Q: What does r2SCAN give for K3Pu2TiS6 (C2/m)?
A: The average K Bader charge is 0.80 e, the average Pu Bader charge is 1.81 e, the average Ti Bader charge is 1.74 e and the average S Bader charge is -1.30 e.